Calculated properties

Within hybrid DFT (HSE06), the (010) surface of MnSbS2Cl [Pnma] (7.5 Å film) (remark: not the ground state) is found to have a surface energy of 0.29 J/m².
Within r²SCAN+SOC, the (10-10) face of LuPtSn [P-62m] (6.4 Å thick layer) (remark: doubtful: it includes the strain energy of another functional's geometry) is found to have a surface energy of 1.44 J/m².
The (001) face of Cr4S8Sn [F-43m] (5.0 Å thick layer) was studied in DFT (r2SCAN), where its surface energy equals 0.40 J/m².
The (100) face of SiTi2Zn5 [Pbam] (8.2 Å thick layer) was studied in hybrid DFT (HSE06) (remark: doubtful: it includes the strain energy of another functional's geometry), where its surface energy equals 1.91 J/m².
The (10-10) face of Mg5Zn [R32] (6.2 Å thick layer) was studied in HISS (remark: doubtful: it includes the strain energy of another functional's geometry), where its surface energy equals 0.77 J/m².
Within hybrid DFT (HSE06), the (010) face of CGe2Si2 [Cm] (5.4 Å thick layer) (remark: doubtful: it includes the strain energy of another functional's geometry) is found to have a surface energy of 1.47 J/m².
The (100) surface of BaRhIrSn2 [P4/nmm] (6.9 Å film) was studied in r²SCAN+SOC (remark: doubtful: it includes the strain energy of another functional's geometry), where its surface energy equals 0.91 J/m².
Within DFT-PBEsol, the (001) face of Au3Sc [Pmmn] (10.0 Å thick layer) is found to have a surface energy of 1.22 J/m².
The (11-20) face of HfLa2MgO6 [R-3] (8.6 Å thick layer) was studied in BEEF-vdW (remark: doubtful: it includes the strain energy of another functional's geometry), where its surface energy equals 1.13 J/m².
Within DFT (r2SCAN), the (11-20) face of Ba2Pt [R-3m] (13.5 Å thick layer) is found to have a surface energy of 0.52 J/m².
The (001) face of CoNi [C2/m] (7.5 Å thick layer) was studied in DFT (r2SCAN) (remark: doubtful: it includes the strain energy of another functional's geometry), where its surface energy equals 2.41 J/m².
The (100) face of InO3Rh [Pnma] (10.8 Å thick layer) was studied in DFT (r2SCAN), where its surface energy equals 1.71 J/m².
The (11-20) face of CdMgS2 [R3m] (8.1 Å thick layer) was studied in hybrid DFT (HSE06), where its surface energy equals 0.49 J/m².
Within DFT (r2SCAN), the (10-11) surface of YFe6Si6 [P6/mmm] (7.4 Å film) is found to have a surface energy of 1.86 J/m².
The (101) face of CoLaSb2 [P4/nmm] (8.0 Å thick layer) was studied in HSE03 (remark: doubtful: it includes the strain energy of another functional's geometry), where its surface energy equals 0.75 J/m².
The (100) surface of Ti2Co2In [P4/mbm] (10.5 Å film) was studied in SevenNet-0 (machine-learned potential), where its surface energy equals 1.40 J/m².
The (101) face of Ir3MgV2 [P4/mmm] (8.2 Å thick layer) was studied in r²SCAN+SOC (remark: doubtful: it includes the strain energy of another functional's geometry), where its surface energy equals 2.50 J/m².
Within MEAM (force field), the (110) surface of Co3Pt5 [P4/mmm] (3.8 Å film) is found to have a surface energy of 2.30 J/m².
The (110) face of Mo3Ti4 [C2/m] (8.0 Å thick layer) was studied in MS-PBEl (remark: doubtful: it includes the strain energy of another functional's geometry), where its surface energy equals 2.33 J/m².
Within DFT-PBEsol, the (110) face of Ba3Ga2 [C2/c] (18.4 Å thick layer) is found to have a surface energy of 0.42 J/m².
The (001) surface of V2MnPd8 [C2/m] (11.7 Å film) was studied in r²SCAN+rVV10 (remark: doubtful: it includes the strain energy of another functional's geometry), where its surface energy equals 2.26 J/m².
The (110) face of NiV [P4/nmm] (10.4 Å thick layer) was studied in r²SCAN+rVV10, where its surface energy equals 2.84 J/m².
The (100) face of rubidium bisulfide (RbHS) [Cmcm] (7.3 Å thick layer) was studied in MS1 (remark: doubtful: it includes the strain energy of another functional's geometry), where its surface energy equals 0.16 J/m².
The (010) face of Br2KLi [Cmcm] (7.2 Å thick layer) was studied in mBEEF (remark: doubtful: it includes the strain energy of another functional's geometry), where its surface energy equals 0.27 J/m².
Within EAM (force field), the (001) face of Ag4Zr [Immm] (7.3 Å thick layer) is found to have a surface energy of 0.91 J/m².
The (001) face of NiPt [I41/amd] (3.8 Å thick layer) was studied in MEAM (force field), where its surface energy equals 2.14 J/m².
The (100) surface of BaMgAu2Ga [I-4m2] (4.4 Å film) was studied in DFT-PBEsol, where its surface energy equals 0.80 J/m².
Within r²SCAN+SOC, the (100) face of InPd2SiSr [P4/nmm] (4.3 Å thick layer) is found to have a surface energy of 0.91 J/m².
The (10-10) face of Al3As2Sb [P63mc] (7.1 Å thick layer) was studied in MACE-MPA-0+D3(BJ) (machine-learned potential), where its surface energy equals 0.73 J/m².
The (110) surface of Co8Si [I4/mmm] (15.6 Å film) was studied in DFT-PBEsol, where its surface energy equals 3.13 J/m².
Within PET-MAD-S 1.6 (machine-learned potential), the (11-20) face of C2NbSc [P63/mmc] (6.4 Å thick layer) is found to have a surface energy of 2.61 J/m².
The (110) face of iron disilicide (FeSi2) [P4/mmm] (5.7 Å thick layer) was studied in optB86b-vdW (remark: doubtful: it includes the strain energy of another functional's geometry), where its surface energy equals 2.10 J/m².